DFT results

LDA predicts that a neutral S-on-W antisite (site 1 of 2) in W2MoVS8 (Pmm2) (24-atom cell, from the pure elements) (remark: doubtful: it includes the strain energy of another functional's geometry) has a formation energy of 5.36 eV.
r2SCAN+rVV10 predicts that neutral Cd_Mg in MgCdZnO3 (#156) (24-atom cell, from the pure elements) (remark: doubtful: it includes the strain energy of another functional's geometry) has a formation energy of 3.69 eV.
LDA predicts that neutral V_O (next to 2 Mg and 2 Zn) in ordered Mg0.5Zn0.5O (#46) (32-atom cell, from the pure elements) (remark: doubtful: it includes the strain energy of another functional's geometry) has a formation energy of 5.12 eV.
r2SCAN gives a neutral Sn vacancy in TiSn3S8 (R-3m) (24-atom cell, from the pure elements) a formation energy of 2.30 eV.
LDA predicts that neutral V_Te in cubic CdTe (#216) (32-atom cell, Cd-rich) has a formation energy of 2.25 eV.
PET-MAD-S 1.6 (machine-learned potential) predicts that neutral Cu_Mo (next to 12 Al) in Mo2CuAl5 (#123) (32-atom cell, from the pure elements) has a formation energy of 1.39 eV.
LDA gives neutral V_Se in ordered WSe0.5Te1.5 (#156) (24-atom cell, from the pure elements) (remark: doubtful: it includes the strain energy of another functional's geometry) a formation energy of 3.89 eV.
PBE+D3(BJ) gives a neutral Se vacancy (site 1 of 3) in Hf3ZrS5Se3 (Cm) (24-atom cell, from the pure elements) a formation energy of 3.67 eV.
MACE-MPA-0 (machine-learned potential) predicts that neutral Si_i in fluorite-type CoSi2 (#225) (24-atom cell, Co-rich) has a formation energy of 3.61 eV.
vdW-DF-cx predicts that a neutral Ca vacancy in CaSO4 (Pmn21) (24-atom cell, from the pure elements) (remark: doubtful: it includes the strain energy of another functional's geometry) has a formation energy of 11.30 eV.
PBEsol predicts that neutral V_H (12-fold site) in La2H5 (#141) (28-atom cell, La-rich) has a formation energy of -0.34 eV.
PW91 predicts that neutral V_H in KH2PO3S (#8) (32-atom cell, from the pure elements) (remark: doubtful: it includes the strain energy of another functional's geometry) has a formation energy of 2.27 eV.